| crystal | symmetry | case | method | remark | ⁸⁹Y Fermi contact coupling a_iso [MHz] | Y-89 axial HFCC b (A∥ = a_iso + 2b) [MHz] |
|---|---|---|---|---|---|---|
| cubic yttria | Ia-3 | hafnium-aluminum pair (HfY–AlY), charge 0, spin 1/2, on the Y site with 6 O at a mean 2.28 Å and the Y site with 6 O at a mean 2.28 Å, about C1 symmetry, nucleus: Y with 6 O at 2.24 to 2.52 Å, with the most spin | DD-PBE0 on HSE06 geometries | hardly checked against measurements for such a metal; the orbital term is left out, and may be large; the isotropic part lacks core polarization | -60.5 | -2.17 |